Calculated properties

TiSi (Pnma), (111) surface, outer planes as cut: Si/Ti/Si/Ti at depths of 0.0/0.6/0.8/1.0 Å, axes: 6.5 × 3.6 × 5.0 Å | optB88-vdW//rev-vdW-DF2 (remark: not checked against measurements) | work function 4.60 eV
NbSi2 (niobium silicide) (P6_422, #181), (11-20) slab, outer planes as cut: NbSi2/Nb2Si2/Si2/NbSi2 at depths of 0.0/1.2/1.3/2.4 Å | optB88-vdW//rev-vdW-DF2 (remark: not checked against measurements) | work function 4.45 eV [observed: NbSi2 (P6222): work function = 4.34 eV]